At the r2SCAN+rVV10 level, the etch step (*Si)(*SiH)2SiH + HBr(g) → (*Si)(*SiH)SiHBr + *SiH2 (HBr breaking the Si-Si chain bond) on slab of Si(110) whose top-layer atoms are each capped with one H (1.25 nm² slab model) shows a Si-Br distance at the transition state (a bond that the reaction forms) of 2.82 Å, a Si-H distance at the transition state (a bond that the reaction forms) of 1.67 Å, a scissile Br–H bond length in the transition structure of 2.14 Å, a scissile Si–Si bond length in the transition-state geometry of 2.82 Å and a transition-state imaginary frequency ν‡ (lower limit) of 398 cm-1.